Q: What does HSE06+D3(BJ) give for Nb4S5Se3 (P3m1)?
A: The bulk modulus K is 62 GPa.

Q: What does PET-OMat-S (machine-learned potential) give for the Hf-Au-Al compound HfAuAl (F-43m)?
A: The bulk modulus K is 128 GPa.

Q: What does HSE06 give for magnesium cadmium rhodium nitride (MgCdRh<sub>2</sub>N<sub>2</sub>) (P4/mmm)?
A: The bulk modulus K is 143 GPa.

Task: estimate the PET-OMAD-S (machine-learned potential) result for zirconium vanadium carbide (ZrV<sub>3</sub>C<sub>4</sub>) (Pm-3m).
Answer: bulk modulus K 273 GPa

Q: What does PET-MAD-S 1.6 (machine-learned potential) give for In<sub>3</sub>Al<sub>3</sub>As<sub>2</sub>Sb<sub>4</sub> (P3m1)?
A: The bulk modulus K is 51 GPa.

Q: What does SevenNet-0 (machine-learned potential) give for Na3AuO (Pm-3m)?
A: The bulk modulus K is 33 GPa.

Q: What does GGA-PBEsol give for ScZrSi<sub>2</sub>Bi<sub>2</sub> (P4mm)?
A: The bulk modulus K is 87 GPa.

Task: estimate the GGA-PBEsol result for potassium barium bismuth oxide (KBa<sub>2</sub>BiO) (P4/mmm).
Answer: bulk modulus K 38 GPa